First-principles data

Q: What does transition-state theory on optB88-vdW//r2SCAN+rVV10 give for the reaction HfCp2Me2 → HfC11H13* + CH3* (HfCp2Me2 = bis(cyclopentadienyl)dimethylhafnium) at a full inhibitor layer of butanethiol (bound by BuSH → C4H9S* + ½ H2; 6.1 per nm²), less one molecule per cell, on clean Cu(111) (1.48 nm² cell, gas at 10 Pa) (remark: not checked against measurements; a surface atom is drawn up, over an unknown barrier; from a constrained structure, not a true saddle; the inhibitors move aside, over an unknown barrier; with estimated vibrations)?
A: The log10 of the rate constant of the reaction from the adsorbed state in s⁻¹ (250 °C) is -39.9.

Q: What does transition-state theory on rev-vdW-DF2//r2SCAN+rVV10 give for the reaction Ru(tmm)(CO)3 → Ru(tmm)(CO)2* + CO* (Ru(tmm)(CO)3 = tricarbonyl(trimethylenemethane)ruthenium) on (2×1) oxygen-covered Mo(110) surface (½ ML in threefold sites) (1.12 nm² cell, gas at 10 Pa) (remark: this method missed its lab check on sticking probabilities; a lower, reacted state exists)?
A: The log10 of the rate constant of the reaction from the adsorbed state in s⁻¹ (250 °C) is 8.9.

Task: estimate the transition-state theory on rev-vdW-DF2//r2SCAN+rVV10 result for the reaction AlEt3 → AlEt2* + Et* (AlEt3 = triethylaluminium) at a full inhibitor layer of butanethiol (bound by BuSH → C4H9S* + ½ H2; 6.1 per nm²) on bare W(110) (1.48 nm² cell, gas at 10 Pa) (remark: not checked against measurements; from a constrained structure, not a true saddle; with estimated vibrations).
Answer: log10 of the rate constant of the reaction from the adsorbed state in s⁻¹ (250 °C) -37.9

Q: What does transition-state theory on ωB97M-V//r2SCAN+rVV10 give for the reaction O-[C6H15Si]* + HfCl4 → O-HfCl3* + [C6H15Si]Cl at a full inhibitor layer of (tert-butyl)(dimethylamino)dimethylsilane (bound by SiMe2(tBu)(NMe2) + H* → SiC6H15* + C2H7N; 2.1 per nm²), less one molecule per cell, on a-SiO2 with an OH site density of 4.1 sites/nm² (1.45 nm² cell, gas at 10 Pa) (remark: not checked against measurements; one patch of a glass that a learned potential made; the slab has a lower form; with estimated vibrations)?
A: The log10 of the rate constant of the reaction from the adsorbed state in s⁻¹ (250 °C) is -8.7.

Task: estimate the transition-state theory on HSE06-D3(BJ)//r2SCAN+rVV10 result for the reaction N-H* + Ru(EtCp)2 → N-Ru(EtCp)* + EtCpH (Ru(EtCp)2 = bis(ethylcyclopentadienyl)ruthenium) at a full inhibitor layer of octylphosphonic acid (bound by OctPO3H2 + NH2* → PC8H18O3* + NH3; 4.3 per nm²), less one molecule per cell, on a-Si3N4 with 4.3 NH2/nm² and 4.3 NH/nm² (1.16 nm² cell, gas at 10 Pa) (remark: not checked against measurements; from a constrained structure, not a true saddle; its edge-sharing tetrahedra may be unusually reactive; one patch of a glass that a learned potential made; the reference layer relaxed to a lower form; the slab has a lower form; with estimated vibrations).
Answer: log10 of the rate constant of the reaction from the adsorbed state in s⁻¹ (250 °C) -55.7

Task: estimate the transition-state theory on optB88-vdW//r2SCAN+rVV10 result for the reaction O-H* + Mo(C6H6)2 → O-Mo(C6H6)(C6H6·H)* on TiN(111) + 1 ML O (next-layer N sites) + 1/3 ML H (on O) (0.93 nm² cell, gas at 10 Pa) (remark: r2SCAN+rVV10 missed its lab check on sticking probabilities; a lower path may exist; the path was followed in a higher electronic state; with estimated vibrations).
Answer: log10 of the rate constant of the reaction from the adsorbed state in s⁻¹ (250 °C) -3.2

Q: What does transition-state theory on HSE06-D3(BJ)//r2SCAN+rVV10 give for the reaction MoCl5 → MoCl4* + Cl* at a full inhibitor layer of acetylacetone (enol) (bound by Hacac + OH* → C5H7O2* + H2O; 3.0 per nm²) on monoclinic ZrO2(-111), hydroxylated (4.5 bridging OH per nm²) (1.33 nm² cell, gas at 10 Pa) (remark: not checked against measurements; from a constrained structure, not a true saddle; the adsorbed precursor is ionized, so this holds only at about one per cell; the inhibitors move aside, over an unknown barrier; the top may be a constrained point on the way into the layer; with estimated vibrations)?
A: The log10 of the rate constant of the reaction from the adsorbed state in s⁻¹ (400 °C) is 0.0.

Q: What does transition-state theory on optB88-vdW//r2SCAN+rVV10 give for the reaction Ru(cymene)(chd) → Ru(cymene)* + chd (Ru(cymene)(chd) = (1,3-cyclohexadiene)(p-cymene)ruthenium) on a-Ta2O5 with an OH site density of 4.7 sites/nm² (1.27 nm² cell, gas at 10 Pa) (remark: r2SCAN+rVV10 missed its lab check on sticking probabilities; a lower path may exist; one patch of a glass that a learned potential made; the slab has a lower form; with estimated vibrations)?
A: The log10 of the rate constant of the reaction from the adsorbed state in s⁻¹ (250 °C) is -9.2.

Q: What does transition-state theory on rev-vdW-DF2//r2SCAN+rVV10 give for the reaction [C2H6N]* + Ru(EtCp)2 → EtCp* + [C2H6N]Ru(EtCp) (Ru(EtCp)2 = bis(ethylcyclopentadienyl)ruthenium) at a full inhibitor layer of (dimethylamino)trimethylsilane (bound by SiMe3(NMe2) → SiC3H9* + C2H6N*; 1.1 per nm²) on Ru(0001), with a quarter layer of O in hcp hollows (2×2) (1.76 nm² cell, gas at 10 Pa) (remark: not checked against measurements; a lower path may exist; a structure isn't fully relaxed; from a constrained structure, not a true saddle; with estimated vibrations)?
A: The log10 of the rate constant of the reaction from the adsorbed state in s⁻¹ (250 °C) is -17.2.

Q: What does transition-state theory on optB88-vdW//r2SCAN+rVV10 give for the reaction Si-H* + Ru(dmbd)(CO)3 → Si-Ru(CO)3(dmbd·H)* (Ru(dmbd)(CO)3 = tricarbonyl(2,3-dimethylbutadiene)ruthenium) on Si0.5Ge0.5(100)-(2×1), with one H on each dimer atom (1.22 nm² cell, gas at 10 Pa) (remark: r2SCAN+rVV10 missed its lab check on sticking probabilities; one random arrangement of the alloy; the saddle may be that of another motion; with estimated vibrations)?
A: The log10 of the rate constant of the reaction from the adsorbed state in s⁻¹ (250 °C) is -0.2.

Q: What does transition-state theory on optB88-vdW//r2SCAN+rVV10 give for the reaction Ru(PhEt)(Et-chd) → C16H21Ru* + H* (by C-H scission; Ru(PhEt)(Et-chd) = (1-ethyl-1,4-cyclohexadiene)(ethylbenzene)ruthenium) on model native oxide of Mo: a-MoO3, 4.1 OH nm⁻² (1.46 nm² cell, gas at 10 Pa) (remark: r2SCAN+rVV10 missed its lab check on sticking probabilities; a lower path may exist; an upper limit; from a constrained structure, not a true saddle; its electronic state is in doubt; one patch of a glass that a learned potential made; with estimated vibrations)?
A: The log10 of the rate constant of the reaction from the adsorbed state in s⁻¹ (250 °C) is -2.4.

Task: estimate the transition-state theory on HSE06-D3(BJ)//r2SCAN+rVV10 result for the reaction O-[C3H9Si]* + HfCl4 → O-HfCl3* + [C3H9Si]Cl at a full inhibitor layer of (dimethylamino)trimethylsilane (bound by SiMe3(NMe2) + H* → SiC3H9* + C2H7N; 3.1 per nm²), less one molecule per cell, on hydroxylated monoclinic HfO2(-111) surface with 2.3 terminal and 2.3 bridging OH groups per nm² (1.31 nm² cell, gas at 10 Pa) (remark: not checked against measurements; the reference layer relaxed to a lower form; with estimated vibrations).
Answer: log10 of the rate constant of the reaction from the adsorbed state in s⁻¹ (250 °C) -1.4

Q: What does transition-state theory on rev-vdW-DF2//r2SCAN+rVV10 give for the reaction [C4H9O3P]* + Ru(tmm)(CO)3 → [C4H9O3P]Ru(tmm)(CO)2* + CO (Ru(tmm)(CO)3 = tricarbonyl(trimethylenemethane)ruthenium) at a full inhibitor layer of butylphosphonic acid (bound by BuPO3H2 → PC4H10O3* + H*; 2.8 per nm²), less one molecule per cell, on native oxide of Co metal (wurtzite CoO(0001) model, 5.7 bridging OH groups per nm²) (1.40 nm² cell, gas at 10 Pa) (remark: not checked against measurements; an unconfirmed saddle; this method nearly closes the oxide's gap; with estimated vibrations)?
A: The log10 of the rate constant of the reaction from the adsorbed state in s⁻¹ (250 °C) is -5.0.

Q: What does transition-state theory on optB88-vdW//r2SCAN+rVV10 give for the reaction O-H* + Hf(MeCp)2Me(OMe) → O-Hf(MeCp)2(OMe)* + CH4 (Hf(MeCp)2Me(OMe) = methoxo(methyl)bis(methylcyclopentadienyl)hafnium) on a-Si2N2O surface with 1.7 NH2 nm⁻², 3.4 OH nm⁻² and 3.4 NH nm⁻² (1.18 nm² cell, gas at 10 Pa) (remark: r2SCAN+rVV10 missed its lab check on sticking probabilities; its edge-sharing tetrahedra may be unusually reactive; one patch of a glass that a learned potential made; the slab has a lower form; with estimated vibrations)?
A: The log10 of the rate constant of the reaction from the adsorbed state in s⁻¹ (250 °C) is 1.8.

Task: estimate the transition-state theory on rev-vdW-DF2//r2SCAN+rVV10 result for the reaction O-[C10H23Si]* + MoO2Cl2 → O-MoOCl2(O[C10H23Si])* at a full inhibitor layer of (dimethylamino)dimethyl(octyl)silane (bound by SiMe2(nOct)(NMe2) + H* → SiC10H23* + C2H7N; 2.7 per nm²) on amorphous Al2O3 with 7.2 OH per nm² (1.11 nm² cell, gas at 10 Pa) (remark: not checked against measurements; an unconfirmed saddle; one patch of a glass that a learned potential made; the slab has a lower form; with estimated vibrations).
Answer: log10 of the rate constant of the reaction from the adsorbed state in s⁻¹ (400 °C) 0.1

Task: estimate the transition-state theory on optB88-vdW//r2SCAN+rVV10 result for the reaction Si-H* + MoOCl4 → Si-Cl* + MoHOCl3 on Si(100)-(2×1) surface with one NH2 and one H per dimer and all NH2 groups aligned on one side of the row (1.18 nm² cell, gas at 10 Pa) (remark: r2SCAN+rVV10 missed its lab check on sticking probabilities; an electron probably moves on adsorption; with estimated vibrations).
Answer: log10 of the rate constant of the reaction from the adsorbed state in s⁻¹ (250 °C) 5.2